Simulation summary

r2SCAN run on Sn4S5 (tin sulfide) (space group I4/m) finished: cell volume per atom = 24.5 Å³ per atom